Computed values

formula & symmetry & method & calculated energy band gap [eV] \\
\hline
Li$_2$PbCl$_4$ & C2/m, monoclinic & rev-vdW-DF2 & 3.42 \\
CuAuGa$_2$S$_4$ & I$\bar{4}$, tetragonal & HSE06 & 1.63 \\